First-principles data

Mg$_{5}$ZnO$_{6}$ (Cmmm), (010) slab, 19.0 Å thick layer
functional: HSE06
theoretical smallest direct gap: 4.950 eV

CdHg$_{2}$Te$_{3}$ (Imm2), (010) slab, 13.8 Å thick layer
functional: r²SCAN
ionization energy: 5.24 eV